Simulation summary

formula, symmetry, functional, result
Pt₂FeMn, "Cmmm, no. 65", DFT-r2SCAN, states at the Fermi level 0.51 per eV per atom
SnZrO₄, "I4̄m2, no. 119", DFT-r2SCAN, mean electron mass 0.51 m_e
Pt2NiIn, I4/mmm, DFT-r2SCAN, volume 15.2 Å³/atom
InMnAgCl₆, "P4₂nm, no. 102", r2SCAN+U, largest spin moment within a sphere 4.51 μB; best other order less best altermagnet -1.1 meV per magnetic atom
V₂TiCeO₆, "P1, no. 1", DFT-HSE06, calculated least direct gap 2.06 eV
WYSr₂O₆, "C2/m, no. 12", r2SCAN+U shifted to the HSE06 gap, refractive index at long wavelengths 2.11; electronic permittivity 4.45; refractive index at 589 nm 2.19; birefringence at long wavelengths 0.035; birefringence at 589 nm 0.068; onset of direct absorption at 1 per μm 2.78 eV
Rh₃PbO₆, "Cmmm, no. 65", DFT-HSE06, sizes of the largest moments within atomic spheres (Rh) 0.33 μB
BaSc3(BO3)4, R32, DFT-r2SCAN, mean Bader basin volume (Ba) 22.3 Å³; mean Bader basin volume (Sc) 8.5 Å³; mean Bader basin volume (B) 1.5 Å³; mean Bader basin volume (O) 14.9 Å³
VNp₃Cs₄S₈, "R3̄m, no. 166", r2SCAN+rVV10, energy of formation -1.75 eV/atom
pyrite-type OsSe₂, -, DFT-r2SCAN, reflectance (450 nm) 46 %; reflectance (550 nm) 47 %; reflectance (633 nm) 45 %; reflectance (650 nm) 45 %
TbPrH₂Br₄, "P6̄m2, no. 187", r2SCAN+rVV10, mean electron mass 2.90 m_e
Pd₃IrHf₄, "Pm, no. 6", DFT-r2SCAN, volume 18.4 Å³/atom
Sn₂AuPdLa, "P2₁/m, no. 11", DFT-r2SCAN, states at the Fermi level per eV per atom of its element (La 5d) 0.70; states at the Fermi level per eV per atom of its element (La 4f) 0.10; states at the Fermi level per eV per atom of its element (Pd 4d) 0.27; states at the Fermi level per eV per atom of its element (Au 5d) 0.085; states at the Fermi level per eV per atom of its element (Sn 5s) 0.058; states at the Fermi level per eV per atom of its element (Sn 5p) 0.37
LiTl4Np3Te8, R-3m, r2SCAN+rVV10, net moment 0.64 μB/atom
NbSrCsSe₄, "P2₁/m, no. 11", r2SCAN+rVV10, nearest neighbours (Nb–Se) 2.39 Å; nearest neighbours (Sr–Se) 3.15 Å; nearest neighbours (Cs–Se) 3.58 Å
HfBeRb₂Se₄, "Fddd, no. 70", r2SCAN+rVV10 shifted to the HSE06 gap, onset of direct absorption at 1 per μm 3.69 eV; calculated onset above band gap 0.39 eV; onset of direct absorption at 10 per μm 3.92 eV; direct absorption at 589 nm 0.00 per μm; efficiency of an ideal solar cell 0.5 μm thick by direct absorption 0.9 %